NbAl (P-6m2) / PBEsol / Debye temperature derived from elastic moduli: 398.3 K
BiSbAs2 (R3m), +0.5% uniaxial strain along [1-100] / r2SCAN+D3(BJ) / mean ε$_{trans}$: -0.169 %
Cu$_{3}$In$_{2}$O$_{6}$Sc (P$\bar{3}$m1, No. 164) / PET-MAD-S 1.6 (machine-learned potential) / lowest optical phonon frequency at Γ (imaginary shown as negative): 31.06 cm^-1 / average lattice thermal conductivity at 300 K: 13.70 W/(m K) / κ$_{L}$ perpendicular to c at 300 K: 12.62 W/(m K) / c-axis lattice thermal conductivity at 300 K: 15.86 W/(m K) / average κ$_{L}$ at 300 K (isotopically pure): 13.95 W/(m K)
AlAu$_{6}$Pd (I4/mmm, No. 139) / PBEsol / density of electronic states g(E) within roughly 0.2 eV on either side of the Fermi level: 0.301 states/eV per atom / VRH shear modulus G: 36.17 GPa / VRH Young's modulus: 101.5 GPa / elastic constant C$_{11}$: 206.2 GPa / elastic constant C$_{12}$: 168.6 GPa / elastic constant C$_{13}$: 152.1 GPa
AsBiLa$_{4}$PSb (P2/m, No. 10) / SOGGA / average volume per atom: 30.4 Å³/atom
OSnZn$_{3}$ (Pm$\bar{3}$m, No. 221) / HSE06 / average volume per atom: 15.9 Å³/atom
K2Na2SeTe (P4mm) / PBEsol / VRH shear modulus G: 10.97 GPa / VRH Young's modulus: 27.75 GPa / elastic constant C$_{11}$: 37.02 GPa / elastic constant C$_{12}$: 6.12 GPa / elastic constant C$_{13}$: 14.46 GPa
PdPtS2 (Pmmm) / r²SCAN / cell length a: 3.497 angstrom / b lattice parameter: 3.498 angstrom / lattice constant c: 6.141 angstrom / crystal density: 8.084 g/cm3 / average nearest-neighbor distance: 2.322 angstrom